{"compound": "NbSc2Zn", "space_group": "P4/mmm", "system": "-1.2% biaxial strain in the (100) plane", "method": "DFT (PBEsol)", "remark": "without LO-TO splitting", "top optical phonon [cm-1]": 235}
{"compound": "Hg5S2Se2Te", "space_group": "I-4m2", "method": "Stillinger-Weber (force field)", "remark": "without LO-TO splitting", "top optical phonon [cm-1]": 339}
{"compound": "LaCu2BiO2Te2", "space_group": "P4mm", "method": "SevenNet-l3i5 (machine-learned potential)", "remark": "without LO-TO splitting", "top optical phonon [cm-1]": 366}
{"compound": "CaZrHf2O7", "space_group": "C2", "system": "+2% biaxial strain in the (001) plane, other dimensions held", "method": "DFT (PBEsol)", "remark": "without LO-TO splitting", "top optical phonon [cm-1]": 803}